| Crystal | Symmetry | Case | Method | Remark | Result |
|---|---|---|---|---|---|
| IrAlF6 | R-3 | Ru substituting for Ir, 1 in 4 | PBEsol | - | substitution energy E_sub -0.98 eV |
| CuPb2 | #225 | - | r2SCAN | - | computed band gap 0.00 eV |
| C2N2NiSSe | #8 | - | LDA+U | - | largest local magnetic moment (spin contribution) 1.402 μB |
| MgCdHg2Te4 | R3m | (11-20) surface, 9.2 Å film | HSE12 | - | E_vac − E_CBM 3.76 eV |
| Al8ScV4 | #139 | neutral Sc-on-vanadium antisite (Sc_V), 26 atoms per supercell | r²SCAN+rVV10 | doubtful: the cells may be in different spin or electronic states, so their differences needn't come from the stated change | density of states N(E) averaged over approximately EF ± 0.4 eV 0.527 states/eV per atom |
| La2O | #123 | (110) face, 12.8 Å thin film | r²SCAN+SOC | - | work function Φ 2.42 eV |
| MnP-type AsMo | - | - | HSE06 | - | computed band gap 0.00 eV |
| Hf3Si2 | P4/mbm | Rh substituting for Si, 1 in 12 | r²SCAN+SOC | - | density of states N(E) averaged over approximately EF ± 0.4 eV 0.658 states/eV per atom |
| kesterite Cu2S4SnZn | - | Cr on the Zn site (CrZn), substituted fraction x = 1/4 | r2SCAN | - | unit-cell edge length a 5.415 angstrom; c lattice constant 10.86 angstrom; mean dopant–neighbour distance over the 4 closest atoms 2.377 angstrom; change in average atomic volume 0.394 % |
| Ga2PAs | R-3m | (0001) surface, 13.0 Å film | r2SCAN | - | mean NN distance 2.406 angstrom; z_max − z_min of the slab's atomic positions 10.69 angstrom; shortest interatomic distance 2.383 angstrom |
| Br3Cs | #166 | (11-20) face, 16.0 Å thin film | HSE06 | - | surface energy σ 0.06 J m-2 |
| CsCl-type YZn | - | Ga on the Zn site (GaZn), substituted fraction x = 1/16 | SevenNet-l3i5 (machine-learned potential) | - | substitution energy E_sub -0.54 eV |
| O2Zr | - | (110)-oriented slab, ~7 Å thick, outermost Zr replaced by Hf | HSE06@PBE | - | E_vac − E_CBM 2.01 eV |
| Co2MgNb | - | (110)-oriented slab, ~11 Å thick, outermost Mg replaced by In | HSE06 | - | computed band gap 0.00 eV |
| InAl2NAs2 | P1 | - | PBEsol | - | density of states N(E) averaged over approximately EF ± 0.4 eV 0.097 states/eV per atom |
| Ba2CuNi3P8 | P-4m2 | - | PET-OMat-S (machine-learned potential) | - | average volume per atom 18.2 A^3/atom |